With r2SCAN-D4/SMD//B3LYP-D4, we obtain for the aq. reaction producing GeH2(OOH)(SiH3) + SiH4 from H2O2 + GeH2(SiH3)2 (undissociated solutes at 1 mol L⁻¹ in pure water, no explicit solvent molecules) (remark: checked against only a few measurements) a free-energy change ΔG from reactants to products at 25 °C of 5.2 kJ mol⁻¹.